Within r²SCAN, rhombohedral palladium gallium oxide PdGaO2(11-20) surface (R-3m, no. 166) (4.4 Å thick film) is found to have a workfunction of 4.35 eV.
Within HSE06, the (11-20) surface of YAuSi (P63mc) (8.5 Å film) is found to have a workfunction of 3.87 eV.
A (100)-oriented surface of orthorhombic AuCu3In intermetallic (Imma, no. 74) (8.2 Å thick film) was studied in PBEsol, where its workfunction equals 4.62 eV.
Within TM, a (100)-oriented surface of orthorhombic SrMg2In6 intermetallic (Immm, no. 71) (8.9 Å thick film) is found to have a workfunction of 3.77 eV.
Within HSE06, a (100) film of PdAuAg intermetallic (thickness ≈ 9 Å, indices referred to the ordered cell, Mg substituted for the outermost Ag) is found to have a workfunction of 4.42 eV.
Within HSEsol, a (110)-oriented surface of tetragonal CuInSn2 intermetallic (P4/mmm, no. 123) (6.8 Å thick film) is found to have a workfunction of 4.32 eV.
Within r²SCAN, orthorhombic scandium copper silicide ScCu2Si(001) surface (Cmcm, no. 63) (12.6 Å thick film) is found to have a workfunction of 3.98 eV.
monoclinic ruthenium iron phosphide RuFeP4(110) surface (P2/m, no. 10) (12.2 Å thick film) was studied in PBEsol, where its workfunction equals 4.99 eV.
orthorhombic hafnium gallium nitride Hf3GaN(110) surface (Cmcm, no. 63) (6.4 Å thick film) was studied in PBEsol, where its workfunction equals 3.58 eV.
A (11-20)-oriented surface of hexagonal Mo3Ru2Ni intermetallic (P-6m2, no. 187) (6.8 Å thick film) was studied in HSE06, where its workfunction equals 4.23 eV.
A (100)-oriented surface of tetragonal Ir3Zn intermetallic (I4/mmm, no. 139) (9.6 Å thick film) was studied in PBEsol, where its workfunction equals 5.39 eV.
Within PBEsol, a (110)-oriented surface of tetragonal Ta2Ru3IrAl2 intermetallic (P4mm, no. 99) (6.5 Å thick film) is found to have a workfunction of 4.78 eV.
Within WC, the (110) surface of Ta5W (P4/mmm) (9.2 Å film) is found to have a workfunction of 4.41 eV.
A sheet of platinum selenide PtSe4 was studied in PBEsol, where its workfunction equals 4.87 eV.
A sheet of monoclinic HfSbSe4 (C2/m, no. 12) (1-layer) was studied in r²SCAN+D3(BJ) (remark: doubtful), where its workfunction equals 5.72 eV.
Within PBEsol, a (110) film of cobalt titanium selenide CoTi2Se4 (thickness ≈ 10 Å) is found to have a workfunction of 4.83 eV.
Within SOGGA, the (101) surface of Sc4IrBi2 (I4/mcm) (12.3 Å film) is found to have a workfunction of 3.61 eV.
tetragonal yttrium nickel copper silicide YNiCuSi2(100) surface (I-4m2, no. 119) (11.8 Å thick film) was studied in r²SCAN-L, where its workfunction equals 4.19 eV.
orthorhombic zirconium zinc nitride Zr2ZnN(100) surface (Cmcm, no. 63) (4.9 Å thick film) was studied in r²SCAN+SOC, where its workfunction equals 3.32 eV.
The (100) surface of RuIn3 (Pnma) (10.9 Å film) was studied in r²SCAN, where its workfunction equals 4.28 eV.
A (010)-oriented surface of monoclinic Ba3Ag2Sn2 intermetallic (C2/m, no. 12) (9.9 Å thick film) was studied in HSE06, where its workfunction equals 2.59 eV.
Within WC, rhombohedral lutetium lanthanum oxide LuLaO2(11-20) surface (R-3m, no. 166) (5.1 Å thick film) is found to have a workfunction of 1.95 eV.
Within mBEEF, a (10-10) film of La2Pd6Al intermetallic (around 10 Å in thickness, indices relative to the ordered structure's axes) is found to have a workfunction of 3.29 eV.
Within HSE06, a (101)-oriented surface of tetragonal Nb5Pd4Au intermetallic (P4/mmm, no. 123) (11.1 Å thick film) is found to have a workfunction of 4.14 eV.
Within BEEF-vdW, tetragonal gadolinium platinum silicide GdPt2Si2(100) surface (P4/nmm, no. 129) (6.3 Å thick film) is found to have a workfunction of 4.49 eV.
Within PBEsol, C14 CeOs2(10-10) surface (9.2 Å thick film) is found to have a workfunction of 3.15 eV.
Within v2-sregTM, the (100) surface of Sr3Al2SnGe (Imm2) (4.3 Å film) is found to have a workfunction of 2.89 eV.
As measured, Ga (Cmce) has a work function of 4.19 eV. Ga-III(110) surface (6.0 Å thick film) was studied in PBEsol+D3, where its workfunction equals 4.51 eV.
Within PBEsol, a (100) film of W2Pt4Ni3 intermetallic (thickness ≈ 8 Å, indices referred to the ordered cell, Pd substituted for the outermost Ni) is found to have a workfunction of 4.42 eV.
Within r²SCAN+rVV10, a (101)-oriented surface of tetragonal Ti2RuNi2Al5 intermetallic (P4/mmm, no. 123) (8.6 Å thick film) is found to have a workfunction of 3.99 eV.
Within MVS, a (110)-oriented surface of cubic MgAgBi intermetallic (F-43m, no. 216) (16.4 Å thick film) is found to have a workfunction of 4.15 eV.
A (110)-oriented surface of cubic HfCoNiGa intermetallic (F-43m, no. 216) (4.2 Å thick film) was studied in r²SCAN+rVV10, where its workfunction equals 4.05 eV.